{"compound": "amorphous InGaZnO4 of low density (4.75 g/cm³)", "system": "O atom (of a hydroxyl; neighbours In at 2.20 Å (which has 4 O), In at 2.25 Å (5 O), In at 2.34 Å (6 O); H at 0.972 Å; 0.97 Å from the defect) at interstitial H (charge +1; as a hydroxyl; nearest metals In at 2.5 Å, In at 2.6 Å, In at 2.7 Å, Zn at 2.9 Å and Ga at 3.2 Å)", "method": "r2SCAN with a full core hole", "remark": "such values missed their lab check; a learned potential made the glass", "ΔE_onset (O K-edge XAS, relative to the same atom without the defect) [eV]": 2.24, "shift of the intensity-weighted mean energy of the O K-edge absorption vs. the same atom with the defect absent [eV]": 0.80}